Computed values

r2SCAN+rVV10 gives an unsupported (011) nanosheet comprising 8 cationic layers of orthorhombic Pca21-Hf₀.₅Zr₀.₅O₂ (polar axis c, Hf and Zr in alternate planes, at -1.5% biaxial strain, bare, faces named by its polarization as cut) (remark: this method missed its lab check; the film left that phase as it relaxed, and what it became depends on the search) a relaxation of the metal-layer spacing d_1,2 compared with the bulk crystal (first layer on the positive side of the polarization) of -34.5 %, a relaxation of the metal-layer spacing d_2,3 compared with the bulk crystal (first layer on the positive side of the polarization) of 37.4 %, a relaxation of the metal-layer spacing d_3,4 compared with the bulk crystal (first layer on the positive side of the polarization) of -26.5 %, a relaxation of the metal-layer spacing d_4,5 compared with the bulk crystal (first layer on the positive side of the polarization) of 32.0 %, a relaxation of the metal-layer spacing d_5,6 compared with the bulk crystal (first layer on the positive side of the polarization) of -26.5 % and a relaxation of the metal-layer spacing d_6,7 compared with the bulk crystal (first layer on the positive side of the polarization) of 37.3 %.
r2SCAN+rVV10 predicts that an unsupported 8-cation-layer HfO₂ (110) slab cleaved from the monoclinic P21/c phase (εxx = εyy = -1.5%, clean slab) (remark: this method missed its lab check) has a bulk-referenced out-of-plane strain between cation planes 1 and 2 (labeled from the surface, two-face average) of -15.7 %, a bulk-referenced out-of-plane strain between cation planes 2 and 3 (labeled from the surface, two-face average) of 7.3 %, a bulk-referenced out-of-plane strain between cation planes 3 and 4 (labeled from the surface, two-face average) of -4.9 % and a bulk-referenced out-of-plane strain between cation planes 4 and 5 (labeled from the surface, two-face average) of 2.8 %.